Computed values

Within r2SCAN+rVV10, Ba2Bi2S5 (C2/m, #12) is found to have a C11 of 79.7 GPa, a C12 of 37.1 GPa, a C13 of 39.7 GPa, a C22 of 106 GPa, a C23 of 38.7 GPa and a C33 of 69.7 GPa. Within r²SCAN, La5RhGe2 (Pbam, #55) is found to have a C44 of 33.1 GPa, a C55 of 27.2 GPa and a C66 of 16.9 GPa. NiPt2In4 (R-3m, #166) was studied in r²SCAN, where its C11 equals 117 GPa, its C12 equals 92.4 GPa, its C13 equals 97.3 GPa, its C33 equals 153 GPa, its C44 equals 39.1 GPa and its C14 equals 5.2 GPa. Within r²SCAN, Pd2CuAu (P4/mmm, #123) is found to have a C11 of 220 GPa, a C12 of 130 GPa, a C13 of 164 GPa, a C33 of 187 GPa, a C44 of 79.7 GPa and a C66 of 48.1 GPa. Within r²SCAN, Zr5FeRu4 (P4/mmm, #123) is found to have a C11 of 344 GPa, a C12 of 97.4 GPa, a C13 of 98.2 GPa, a C33 of 335 GPa, a C44 of 62.7 GPa and a C66 of 64.3 GPa. Fe3B2 (P4/mbm, #127) was studied in r²SCAN, where its C11 equals 456 GPa, its C12 equals 123 GPa, its C13 equals 152 GPa, its C33 equals 347 GPa, its C44 equals 191 GPa and its C66 equals 151 GPa. Within r²SCAN, MgTiB4 (P6/mmm, #191) is found to have a C11 of 591 GPa, a C12 of 40.9 GPa, a C13 of 38.6 GPa, a C33 of 364 GPa and a C44 of 89.3 GPa. Within r2SCAN+rVV10, BaSb2O4 (C2/m, #12) is found to have a C46 of -1.0 GPa. Within r²SCAN, PdAgGa4 (Fddd, #70) is found to have a C11 of 59.8 GPa, a C12 of 65.6 GPa, a C13 of 70.2 GPa, a C22 of 123 GPa, a C23 of 79.7 GPa and a C33 of 130 GPa. Ba2MgMo4O10(SeO3)4 (P1, #1) was studied in r2SCAN+U, where its C44 equals 30.9 GPa, its C55 equals 18.6 GPa, its C66 equals 26.8 GPa, its C14 equals -2.1 GPa, its C15 equals 8.6 GPa and its C16 equals -7.5 GPa. Within r2SCAN+rVV10, TiSnS3 (P21/m) is found to have a C46 of 3.1 GPa. Within r²SCAN, Ba3Sc2Ge4O14 (C2) is found to have a C46 of -2.9 GPa. Li2CoCl4 (P2/m, #10) was studied in r2SCAN+U, where its C44 equals 15.5 GPa, its C55 equals 14.8 GPa, its C66 equals 17.7 GPa, its C15 equals 1.0 GPa, its C25 equals -3.9 GPa and its C35 equals -1.7 GPa. Within r2SCAN+rVV10, C28H38Cl2Cu2N2P2PtS2 (P-1, #2) is found to have a C24 of 3.7 GPa, a C25 of 2.9 GPa, a C26 of 5.9 GPa, a C34 of 0.4 GPa, a C35 of 1.1 GPa and a C36 of 1.6 GPa. Pd3Au3Zn2 (P-62m, #189) was studied in r²SCAN, where its C11 equals 214 GPa, its C12 equals 138 GPa, its C13 equals 125 GPa, its C33 equals 187 GPa and its C44 equals 51.9 GPa. ScF3 (Pm-3m) was studied in r²SCAN, where its C11 equals 258 GPa, its C12 equals 18.8 GPa and its C44 equals 18.9 GPa. RbBS3 (P2_1/c, #14) was studied in r²SCAN, where its C44 equals 8.5 GPa, its C55 equals 10.4 GPa, its C66 equals 12.7 GPa, its C15 equals -1.0 GPa, its C25 equals 1.3 GPa and its C35 equals -17.8 GPa. Sr2Al2GeO7 (P21) was studied in r²SCAN, where its C44 equals 67.4 GPa, its C55 equals 43.5 GPa, its C66 equals 41.2 GPa, its C15 equals 0.6 GPa, its C25 equals -0.6 GPa and its C35 equals -0.7 GPa. Zr6IrGe2 (P-62m) was studied in r²SCAN, where its C11 equals 203 GPa, its C12 equals 85.8 GPa, its C13 equals 105 GPa, its C33 equals 162 GPa and its C44 equals 71.9 GPa. VIr2Al8 (Immm, #71) was studied in r²SCAN, where its C11 equals 304 GPa, its C12 equals 78.8 GPa, its C13 equals 108 GPa, its C22 equals 256 GPa, its C23 equals 88.9 GPa and its C33 equals 263 GPa. Within r2SCAN+U, NaBaCe2(CO3)4F (P6_3/mmc, #194) is found to have a C11 of 161 GPa, a C12 of 74.7 GPa, a C13 of 45.6 GPa, a C33 of 119 GPa and a C44 of 23.7 GPa. La3Pd2Zn2Si4 (Immm, #71) was studied in r²SCAN, where its C11 equals 133 GPa, its C12 equals 62.8 GPa, its C13 equals 64.1 GPa, its C22 equals 164 GPa, its C23 equals 78.4 GPa and its C33 equals 160 GPa. Within r2SCAN+rVV10, Ca2SnBi6 (C2/m, #12) is found to have a C11 of 53.2 GPa, a C12 of 22.4 GPa, a C13 of 21.4 GPa, a C22 of 62.5 GPa, a C23 of 40.0 GPa and a C33 of 60.2 GPa. NiCr3(PO4)4 (Pm, #6) was studied in r2SCAN+U, where its C11 equals 164 GPa, its C12 equals 31.8 GPa, its C13 equals 55.6 GPa, its C22 equals 195 GPa, its C23 equals 23.6 GPa and its C33 equals 177 GPa.